DFT results

Calculations on rhombohedral Ca2NI (11-20) in R-3m (7.5 Å thick layer) with DFT-PBEsol yield a surface energy σ of 0.6 J/m2.
Calculations on the (100) surface of MgPbO2 in P4/nmm (8.0 Å film) with AM05 (remark: doubtful: it includes the strain energy of another functional's geometry) yield a surface energy σ of 0.7 J/m2.
Calculations on tetragonal Ni2Fe3 (110) in I4/mmm (7.1 Å thick layer) with PET-OMat-S (machine-learned potential) yield a surface energy σ of 2.5 J/m2.
With DFT-r2SCAN, we obtain for rhombohedral ZrHfCN (11-20) in R3m (8.2 Å thick layer) (remark: doubtful: it includes the strain energy of another functional's geometry) a surface energy σ of 3.3 J/m2.
With DFT-PBE, we obtain for rock-salt YN (001) in Fm-3m (12.1 Å thick layer) (remark: doubtful: it includes the strain energy of another functional's geometry) a surface energy σ of 1.0 J/m2.
With DFT (LDA), we obtain for trigonal GaIn2As3 (11-20) in P3m1 (4.3 Å thick layer) a surface energy σ of 0.5 J/m2.
With DFT-PBEsol, we obtain for orthorhombic CsNC (010) in Amm2 (8.6 Å thick layer) a surface energy σ of 0.1 J/m2.
Calculations on rhombohedral ordered In0.6Al0.4P0.6As0.4 (11-20) in R3m (6.2 Å thick layer) with DFT-PBE yield a surface energy σ of 0.6 J/m2.
With DFT (LDA), we obtain for B1 MgSe (001) (8.2 Å thick layer) (remark: doubtful: it includes the strain energy of another functional's geometry) a surface energy σ of 0.5 J/m2.
With DFT-PBEsol, we obtain for the (10-10) surface of wurtzite AlN in P63mc (5.4 Å film) a surface energy σ of 2.2 J/m2.
With DFT-r2SCAN, we obtain for monoclinic NbTaO5 (010) in Cm (7.7 Å thick layer) (remark: doubtful: it includes the strain energy of another functional's geometry) a surface energy σ of 0.8 J/m2.
With AM05, we obtain for trigonal Al2InSb3 (11-20) in P3m1 (9.0 Å thick layer) (remark: doubtful: it includes the strain energy of another functional's geometry) a surface energy σ of 0.5 J/m2.
Calculations on tetragonal Si3CGe2 (100) in I-4m2 (5.5 Å thick layer) with PET-OMat-S (machine-learned potential) yield a surface energy σ of 1.0 J/m2.
With PET-OMAD-S (machine-learned potential), we obtain for the (110) surface of CuAlTe2 in I-42d (10.8 Å film) a surface energy σ of 0.4 J/m2.
Calculations on the (001) surface of Sr in Im-3m (16.3 Å film) with DFT-PBEsol yield a surface energy σ of 0.4 J/m2.
Calculations on the (11-20) surface of TiAl4 in R-3m (7.3 Å film) with PET-OMAD-S (machine-learned potential) yield a surface energy σ of 1.4 J/m2.
With PET-MAD-S 1.6 (machine-learned potential), we obtain for trigonal ordered In0.75Al0.25P (11-20) in P3m1 (10.2 Å thick layer) a surface energy σ of 0.7 J/m2.
With vdW-DF-cx, we obtain for monoclinic TiHf2N3 (100) in C2/m (13.2 Å thick layer) (remark: doubtful: it includes the strain energy of another functional's geometry) a surface energy σ of 2.1 J/m2.
Calculations on the (010) surface of Ni2SiGe in Pmc21 (17.3 Å film) with DFT-r2SCAN (remark: doubtful: it includes the strain energy of another functional's geometry) yield a surface energy σ of 2.2 J/m2.
With SevenNet-l3i5 (machine-learned potential), we obtain for epsilon-Fe (0001) (15.4 Å thick layer) a surface energy σ of 2.0 J/m2. Measurements on Fe (Im-3m) find a mean surface energy of 1.95 J/m² (in ultra high vacuum or helium).
With rSCAN, we obtain for the (001) surface of rock-salt InAs in Fm-3m (11.3 Å film) (remark: doubtful: it includes the strain energy of another functional's geometry) a surface energy σ of 0.3 J/m2. Measurements on InAs (F-43m) find a surface energy of 0.43 J/m² (single crystal, (110) face, indentation).
Calculations on orthorhombic ordered Zr0.5Ti0.5Si (100) in Pmn21 (3.7 Å thick layer) with DFT-PBE yield a surface energy σ of 1.9 J/m2.
With PBE+D3(BJ), we obtain for orthorhombic ordered Ga0.5Al0.5Sb (010) in Pmc21 (22.7 Å thick layer) (remark: doubtful: it includes the strain energy of another functional's geometry) a surface energy σ of 0.7 J/m2.
With DFT-r2SCAN, we obtain for B19 Mg0.5Cd0.5 (110) (4.1 Å thick layer) (remark: doubtful: it includes the strain energy of another functional's geometry) a surface energy σ of 0.8 J/m2.